Computed values

We ran DFT (LDA) on Ti<sub>2</sub>ZnAl [P4/mmm] and found that its density of states within about 0.2 eV of the Fermi energy is 0.970 states/eV per atom and its avg. Fermi velocity v<sub>F</sub> is 2.630 10⁵ m/s.

We ran DFT-PBEsol on BaIr2As2 [I4/mmm] and found that its density of states within about 0.2 eV of the Fermi energy is 0.546 states/eV per atom.

We ran DFT-r2SCAN on Ti<sub>4</sub>AlGeN<sub>2</sub>(11-20) [P-6m2] (film 4.5 angstroms in thickness) and found that its density of states within about 0.2 eV of the Fermi energy is 0.720 states/eV per atom.

We ran r²SCAN+SOC on the (10-10) surface of Ba2LaAg6 [P6/mmm] (7.2 Å film) (remark: doubtful) and found that its density of states within about 0.2 eV of the Fermi energy is 0.661 states/eV per atom.

When AuZn<sub>4</sub>Ga(110) [P4/mmm] (film 9.7 angstroms in thickness) is calculated with DFT-HSE06 (remark: doubtful), the density of states within about 0.2 eV of the Fermi energy is 0.232 states/eV per atom.

We ran DFT-HSE06 on a (100) film of AuCu2In4 (about 11 Å thick (on the ordered crystal's own axes), with Cd for the outermost In) and found that its density of states within about 0.2 eV of the Fermi energy is 0.348 states/eV per atom.

We ran DFT-PBEsol on Ni<sub>6</sub>In<sub>2</sub>N(111) [Fm-3m] (film 4.3 angstroms in thickness) and found that its density of states within about 0.2 eV of the Fermi energy is 0.898 states/eV per atom.

We ran r²SCAN+SOC on Au3Ag7 [C2/m] and found that its density of states within about 0.2 eV of the Fermi energy is 0.270 states/eV per atom.

When the (001) surface of Ta5Nb6Pd [Immm] (6.9 Å film) is calculated with DFT-HSE06, the density of states within about 0.2 eV of the Fermi energy is 1.133 states/eV per atom.

We ran optPBE-vdW on the (100) surface of WCo3 [I4/mmm] (8.9 Å film) and found that its density of states within about 0.2 eV of the Fermi energy is 1.235 states/eV per atom, its spin polarisation of the electronic states near the Fermi level is -18.39 % and its maximum spin magnetic moment on a single atom is 1.215 μ_B.

When IrCo<sub>2</sub>AgAl<sub>4</sub> [R-3m] is calculated with DFT-PBEsol, the density of states within about 0.2 eV of the Fermi energy is 0.647 states/eV per atom, the isotropic shear modulus μ (Hill approximation) is 32.56 GPa, the Young's modulus E in the Hill approximation is 92.05 GPa, the elastic constant C<sub>11</sub> is 291.0 GPa, the elastic constant C<sub>12</sub> is 143.5 GPa and the elastic constant C<sub>13</sub> is 109.4 GPa.

When a thin (0001)-oriented layer of NbNi<sub>3</sub> (≈13 Å thick, Nb → Ta substitution at the outermost Nb sites) is calculated with DFT-HSE06, the density of states within about 0.2 eV of the Fermi energy is 0.319 states/eV per atom.

When LaTiPt<sub>2</sub>Zn(100) [I-4m2] (film 6.0 angstroms in thickness) is calculated with DFT-PBEsol, the density of states within about 0.2 eV of the Fermi energy is 0.879 states/eV per atom.

When YScAg<sub>4</sub>(101) [P4/mmm] (film 10.0 angstroms in thickness) is calculated with DFT (LDA), the density of states within about 0.2 eV of the Fermi energy is 0.573 states/eV per atom.

When the (100) surface of Cu2PS4 [I-42m] (13.3 Å film) is calculated with r²SCAN+D3(BJ), the density of states within about 0.2 eV of the Fermi energy is 0.865 states/eV per atom.

We ran HISS on a (311) film of NiSi2 (about 15 Å thick) and found that its density of states within about 0.2 eV of the Fermi energy is 0.146 states/eV per atom.

We ran r²SCAN+SOC on Sc<sub>2</sub>Cu<sub>2</sub>Sn(100) [P4/mbm] (film 10.6 angstroms in thickness) (remark: doubtful) and found that its density of states within about 0.2 eV of the Fermi energy is 0.716 states/eV per atom.

When BaPdP [I4<sub>1</sub>md] is calculated with r²SCAN+SOC, the density of states within about 0.2 eV of the Fermi energy is 0.575 states/eV per atom.

We ran HISS on a (10-10) film of Ca2MgRh3 (about 10 Å thick (on the ordered crystal's own axes), with La for the outermost Ca) and found that its density of states within about 0.2 eV of the Fermi energy is 0.404 states/eV per atom.

We ran HISS on Ba<sub>2</sub>MgAu(11-20) [R3m] (film 9.5 angstroms in thickness) and found that its density of states within about 0.2 eV of the Fermi energy is 0.753 states/eV per atom.

We ran DFT (LDA) on a thin (001)-oriented layer of Ta<sub>2</sub>Rh<sub>2</sub>In (roughly 8 angstroms thick, using the ordered phase's crystallographic axes, outermost tantalum atoms replaced by niobium) and found that its density of states within about 0.2 eV of the Fermi energy is 1.003 states/eV per atom.

When the (100) surface of Pd7Ni5 [C2/m] (5.4 Å film) is calculated with SOGGA, the density of states within about 0.2 eV of the Fermi energy is 1.595 states/eV per atom, the spin polarisation of the electronic states near the Fermi level is -65.66 % and the maximum spin magnetic moment on a single atom is 0.877 μ_B.

We ran WC on Ti<sub>5</sub>Te(100) [Cmmm] (film 8.1 angstroms in thickness) and found that its density of states within about 0.2 eV of the Fermi energy is 1.583 states/eV per atom.

When Ag<sub>2</sub>Cu<sub>7</sub>(100) [C2/m] (film 10.4 angstroms in thickness) is calculated with DFT-r2SCAN, the density of states within about 0.2 eV of the Fermi energy is 0.285 states/eV per atom.